Computed values

Formula & Space group & System & Theory & Remark & Result \\
\hline
Sc2PSb & P63/mmc & on the lattice of Sc2PBi & DFT-PBEsol & - & stiffness matrix element C33 127.5 GPa; stiffness matrix element C44 62.42 GPa; VRH Poisson's ratio 0.320; longitudinal sound velocity v_l (polycrystalline) 4.971 km/s; polycrystalline shear wave velocity 2.559 km/s; Debye temperature (elastic) 306.2 K \\
V₈Re & I4/mmm & - & DFT-PBEsol & - & stiffness matrix element C33 359.1 GPa; stiffness matrix element C44 47.99 GPa; VRH Poisson's ratio 0.368; longitudinal sound velocity v_l (polycrystalline) 6.013 km/s; polycrystalline shear wave velocity 2.744 km/s; Debye temperature (elastic) 390.9 K \\
ScAgO₂ & P6₃/mmc & lattice parameters set to LuAgO₂ values & DFT-PBEsol & - & stiffness matrix element C33 232.7 GPa; stiffness matrix element C44 23.31 GPa; VRH Poisson's ratio 0.282; longitudinal sound velocity v_l (polycrystalline) 5.157 km/s; polycrystalline shear wave velocity 2.840 km/s; Debye temperature (elastic) 378.7 K \\
W2Mn4GeSi & P4/mmm & - & HSE12 & - & stiffness matrix element C33 548.9 GPa; stiffness matrix element C44 105.6 GPa; VRH Poisson's ratio 0.285; longitudinal sound velocity v_l (polycrystalline) 6.393 km/s; polycrystalline shear wave velocity 3.507 km/s; Debye temperature (elastic) 507.0 K \\
Sc₃CuO & P4/mbm & - & DFT-PBEsol & - & stiffness matrix element C33 202.1 GPa; stiffness matrix element C44 65.16 GPa; VRH Poisson's ratio 0.254; longitudinal sound velocity v_l (polycrystalline) 6.649 km/s; polycrystalline shear wave velocity 3.816 km/s; Debye temperature (elastic) 504.6 K \\
Mg₅RhCu & P4/mmm & lattice parameters set to Mg₅RhAg values & DFT-HSE06 & - & stiffness matrix element C33 65.27 GPa; stiffness matrix element C44 27.11 GPa; VRH Poisson's ratio 0.291; longitudinal sound velocity v_l (polycrystalline) 4.844 km/s; polycrystalline shear wave velocity 2.628 km/s; Debye temperature (elastic) 322.5 K \\
ZrInAl2 & P4/mmm & - & DFT-r2SCAN & - & stiffness matrix element C33 173.8 GPa; stiffness matrix element C44 53.76 GPa; VRH Poisson's ratio 0.287; longitudinal sound velocity v_l (polycrystalline) 5.375 km/s; polycrystalline shear wave velocity 2.939 km/s; Debye temperature (elastic) 367.3 K \\
W2ZrS5Te & P3m1 & - & GFN1-xTB (tight binding) & doubtful: it relaxed to a cell whose proportions differ from the given one's by over 8% & stiffness matrix element C33 96.02 GPa; stiffness matrix element C44 12.04 GPa; VRH Poisson's ratio 0.289 \\